Calculations on intact adsorbed MoO2Cl2 on bare Mo(110) slab (areal coverage of 0.89 per square nanometer) with r2SCAN on r2SCAN+rVV10 geometries (remark: partly dissociated, with a bond stretched by over 18%; at best metastable, as a reacted form is lower) yield an adsorbate-modified work function of 4.47 eV.
Calculations on the adsorbed product of the step SiH3(NiPr2) → SiH3* + NiPr2* on bare Ru(0001) slab (areal coverage of 0.99 per square nanometer) with r2SCAN on r2SCAN+rVV10 geometries (remark: the product may have lower forms) yield an adsorbate-modified work function of 3.84 eV.